DFT results

crystal & system & theory & remark & E$_{des}$ of the etch product [eV] \\
\hline
fluorine-passivated α-Al$_{2}$O$_{3}$(0001) with 15.3 fluorine atoms per nm² & reaction AlH* + 2 F* → Al vacancy + AlHF2(g) at a top Al atom (originally bonded to 3 O and 3 F), 1.37 nm² surface cell & HSE06-D3(BJ)//r2SCAN+rVV10 & not checked against measurements & 4.12 \\
β-ZrF4(100) & reaction Zr(acac)* + 3 F* → Zr vacancy + ZrF3(acac)(g) at a top Zr atom (originally bonded to 6 F), 1.54 nm² cell & HSE06-D3(BJ)//r2SCAN+rVV10 & not checked against measurements & 3.96 \\
glassy HfF$_{4}$ & reaction Hf(hfac)4* → Hf vacancy + Hf(hfac)4(g) at a top Hf atom (originally bonded to 6 F), 1.39 nm² surface cell & ωB97M-V//r2SCAN+rVV10 & not checked against measurements; a state may be metastable; crowded by its periodic images; one site of one small amorphous model & 2.10 \\
α-AlF3(01-12) with one added AlF3 unit & reaction Al(py)* + 3 F* → AlF3(py)(g) (py = pyridine) at the added Al atom (originally bonded to 5 F), 1.92 nm² cell & rev-vdW-DF2//r2SCAN+rVV10 & not checked against measurements; a state may be metastable & 2.23 \\
Cl-terminated ($\bar{1}$11) surface of monoclinic HfO$_{2}$ with 9.2 Cl atoms per nm² & reaction Hf(dmae)2* + 2 Cl* → Hf vacancy + HfCl2(dmae)2(g) (dmae = 2-dimethylaminoethoxide) at a top Hf atom (originally bonded to 4 O and 3 Cl), 1.31 nm² surface cell & ωB97M-V//r2SCAN+rVV10 & not checked against measurements; includes the strain of a crowded layer; may include a rearrangement of the surface & 2.35 \\
fluorinated m-ZrO$_{2}$($\bar{1}$11) with 18.0 F/nm² & reaction Zr(acac)2* + 2 F* → Zr vacancy + ZrF2(acac)2(g) at a top Zr atom (originally bonded to already come out onto the surface, 6.4 Å from its site, and has 6 F), rebuilt surface structure, A$_{cell}$ = 1.33 nm² & HSE06-D3(BJ)//r2SCAN+rVV10 & not checked against measurements; crowded by its periodic images; includes a rearrangement of the surface; the surface has many rebuilt forms, and lower ones may exist; the surface is metastable, as it has a lower form & 3.79 \\
NiCl$_{2}$ (10$\bar{1}$4) & reaction Ni(NMe3)* + 2 Cl* → Ni vacancy + NiCl2(NMe3)(g) at a top Ni atom (originally bonded to 5 Cl), 1.44 nm² surface cell & r2SCAN+rVV10 & not checked against measurements & 3.23 \\
glassy AlOF & reaction AlI* + 2 F* → Al vacancy + AlF2I(g) at a top Al atom (originally bonded to 4 F and 2 O), rebuilt surface structure, A$_{cell}$ = 1.39 nm² & ωB97M-V//r2SCAN+rVV10 & not checked against measurements; one site of one small amorphous model & 5.47 \\
clean In$_{2}$O$_{3}$(111), bixbyite (D5_3) structure & reaction In(acac)3* + 3 H* (on O) → In vacancy holding 3 H + In(acac)3(g) at a top In atom (originally bonded to 5 O), 1.78 nm² surface cell & ωB97M-V//r2SCAN+rVV10 & not checked against measurements; a state may be metastable; crowded by its periodic images & 3.66 \\
HfF$_{4}$(100) with one added HfF$_{4}$ unit & reaction Hf(hfac)3* + F* → HfF(hfac)3(g) at the added Hf atom (originally bonded to 6 F), 1.52 nm² surface cell & rev-vdW-DF2//r2SCAN+rVV10 & not checked against measurements; a state may be metastable; crowded by its periodic images & 1.41 \\
clean β-Ga$_{2}$O$_{3}$(010) surface & reaction Ga(CH3COO)3* + 3 H* (on O) → Ga vacancy holding 3 H + Ga(CH3COO)3(g) at a top Ga atom (originally bonded to 3 O), 1.37 nm² surface cell & ωB97M-V//r2SCAN+rVV10 & not checked against measurements; a state may be metastable; the surface is metastable, as it has a lower form & 5.21 \\
clean Y$_{2}$O$_{3}$(111), bixbyite (D5_3) structure & reaction YCl3(NH3)* + 3 H* (on O) → Y vacancy holding 3 H + YCl3(NH3)(g) at a top Y atom (originally bonded to 5 O), 1.94 nm² surface cell & rev-vdW-DF2//r2SCAN+rVV10 & not checked against measurements; a state may be metastable & 5.09 \\